{"compound": "trigonal In5AlAs6 (10-10)", "space_group": "P31m, #157", "system": "12.7 Å thick", "method": "HSE06", "CBM depth below vacuum [eV]": 3.88}
{"compound": "RhPCl2", "system": "isolated sheet", "method": "HSE03", "remark": "doubtful", "CBM depth below vacuum [eV]": 4.69}
{"compound": "orthorhombic Sr2Si (110)", "space_group": "Pnma, #62", "system": "8.6 Å thick", "method": "PBEsol+D3(BJ)", "CBM depth below vacuum [eV]": 1.21}
{"compound": "rhombohedral ScInS2 (11-20)", "space_group": "R-3m, #166", "system": "7.4 Å thick", "method": "PBEsol", "CBM depth below vacuum [eV]": 3.52}
{"compound": "monoclinic Pb4SnS5 (100)", "space_group": "C2/m, #12", "system": "12.0 Å thick", "method": "WC", "CBM depth below vacuum [eV]": 3.66}
{"compound": "orthorhombic MgCd2Te3 (110)", "space_group": "Cmc2_1, #36", "system": "9.0 Å thick", "method": "GAM", "CBM depth below vacuum [eV]": 3.54}
{"compound": "monoclinic AuSbTe (110)", "space_group": "C2/c, #15", "system": "4.2 Å thick", "method": "PBEsol", "CBM depth below vacuum [eV]": 3.81}
{"compound": "tetragonal Zn3Se2Te (100)", "space_group": "I-4m2, #119", "system": "8.2 Å thick", "method": "HSE06", "CBM depth below vacuum [eV]": 3.41}